{"compound": "CuGa2AsS2", "space_group": "I-4m2", "method": "r2SCAN", "remark": "without LO-TO splitting", "maximum zone-center phonon frequency (no LO-TO splitting) [1/cm]": 349}
{"compound": "SnO5S", "space_group": "C2/c", "method": "HSE06", "remark": "without LO-TO splitting", "maximum zone-center phonon frequency (no LO-TO splitting) [1/cm]": 1186}
{"compound": "Ti2HgO5", "space_group": "Cmcm", "method": "HSE06", "remark": "without LO-TO splitting", "maximum zone-center phonon frequency (no LO-TO splitting) [1/cm]": 982}
{"compound": "orthorhombic ZrCaO3", "method": "r2SCAN", "remark": "without LO-TO splitting", "maximum zone-center phonon frequency (no LO-TO splitting) [1/cm]": 770}